- SiCl adsorbed on Mo(111), 1.2 nm² cell: rev-vdW-DF2 (remark: at best metastable in rev-vdW-DF2) adsorbate formation energy, averaged over all adsorbates at 9.2/nm², with respect to SiH4(g), HCl(g) and H2(g) -2.52 eV, adsorbate formation energy, averaged over all adsorbates at 11.6/nm², with respect to SiH4(g), HCl(g) and H2(g) -2.08 eV
- Rh2Si [Pnma], (110) surface, outer planes as cut: Rh/Rh/Si/Si at depths of 0.0/0.4/0.6/0.8 Å, axes: 5.5 × 3.9 × 7.4 Å: optB88-vdW//rev-vdW-DF2 (remark: not checked against measurements) work function Φ 4.91 eV
- diamond cubic silicon [Fd-3m], substitutional B (B_Si), charge -1, Td symmetry, atom: the defect's B, with 4 Si as neighbours: r²SCAN highest single-atom vibrational wavenumber with all other atoms frozen 565 cm⁻¹, ν̃_E (intermediate-stiffness axis, all other atoms fixed) 565 cm⁻¹, lowest principal Einstein frequency of the atom with the rest of the lattice held fixed 559 cm⁻¹
- α-cristobalite SiO2(101) with 4.9 Q3 silanols per nm², etch step (*NH)3SiF + HF(g) → (*NH)2SiF2 + *NH2 (HF breaking the Si-N back bond; NH in place of three of the site's O neighbours), 1.63 nm² cell: ωB97M-V//r²SCAN+rVV10 with a CCSD(T) cluster correction (remark: r2SCAN+rVV10 missed its lab check on barriers) reaction barrier with respect to the adsorbed reactant 1.25 eV, transition-state energy relative to the separated reactants 0.64 eV, transition-state energy relative to the final state, ETS − EFS 1.11 eV
- Ta substituting for Ru at the Σ5 (310)[001] symmetric tilt grain boundary in RuAl with the CsCl structure, one solute atom per 0.84 nm²: RPBE (remark: not checked against measurements) Δ(2γ_int) per solute atom in the Rice-Wang model, solute at its most stable site on either fracture surface (negative = embrittling) -0.33 eV
- BO on Al-terminated gamma-TiAl(110): optB88-vdW//rev-vdW-DF2 (remark: the same calculation in rev-vdW-DF2 missed its lab check) ΔEf (vs. BH3(g), H2O(g), H2(g)) -2.20 eV
- amorphous InGaZnO4, O atom (bonded to 2 In and 2 Zn; 2.73 Å from the defect) at interstitial H (charge -1; as H on metal; nearest metals Zn at 1.7 Å, Zn at 1.7 Å, Ga at 2.2 Å, In at 2.8 Å and In at 3.0 Å): HSE06 on r²SCAN geometries (remark: such values missed their lab check; a learned potential made the glass; usually not the lowest form at this charge; the sign means little, as η is near 1) NQCC C_Q for ¹⁷O 2.72 MHz
- bare W(110) slab, reaction [C2H5O]* + Mo(PhEt)2 → [C2H5O]Mo(PhEt)* + PhEt (Mo(PhEt)2 = bis(ethylbenzene)molybdenum) at a full inhibitor layer of ethanol (bound by EtOH → C2H5O* + ½ H2; 6.7 per nm²), 1.48 nm² cell, gas at 10 Pa: transition-state theory on optB88-vdW//r²SCAN+rVV10 (remark: not checked against measurements; from a constrained structure, not a true saddle; its electronic state is in doubt; the final products' energy is unknown; with estimated vibrations) log10(net TOF / s⁻¹) at 150 °C, without competing reactions -59.5, log10(net TOF / s⁻¹) at 250 °C, without competing reactions -48.7, log10(net TOF / s⁻¹) at 350 °C, without competing reactions -41.3
- Ru(0001) (clean surface), surface Ru atom (bonded to H and 9 Ru, and to C of the adsorbate; level with the adsorbate-free surface's top heavy atom) beside intact adsorbed Ru(EtCp)2, coverage 0.99 per nm²: PBEsol ΔSCF on r²SCAN+rVV10 geometries (remark: its lab check passed, but had no case like this; at best metastable, as a reacted form is lower) BE(Ru 3d5/2) relative to the Fermi edge with single-line experimental calibration 279.74 eV, binding energy offset of the ruthenium 3d5/2 photoemission peak from the substrate's own peak -0.25 eV
- amorphous indium gallium zinc oxide with an atomic ratio of In:Ga:Zn = 5:1:6, O atom (bonded to 3 In and 1 Ga; 3.44 Å from the defect) at an O vacancy (charge 0; the missing O was bonded to 1 In, 1 Ga and 2 Zn; nearest metals Ga at 1.7 Å, In at 1.8 Å, Zn at 1.9 Å, Zn at 2.8 Å and Zn at 2.9 Å): r²SCAN (remark: such values missed their lab check; a learned potential made the glass; the sign means little, as η is near 1) NQCC C_Q for ¹⁷O -1.48 MHz, ηQ 0.92
- 2-atom Ti cluster on a free-standing MoS2 monolayer with 1/16 of the top-layer S atoms removed, lowest form found, unreacted with the surface: HSE06+D3(BJ)//r²SCAN+rVV10 (remark: the same calculation in r2SCAN+rVV10 missed its lab check; rests on an intact structure that is metastable against reacting with the surface; the flat form isn't level) binding energy per atom relative to free atoms (positive = bound) 4.27 eV
- Cu atom dissolved interstitially in amorphous ZrO2, charge +1, mean over cells' lowest sites: r²SCAN (remark: a learned potential made the glass) Bader partial charge of copper 0.71 e, total magnetization 0 Bohr magnetons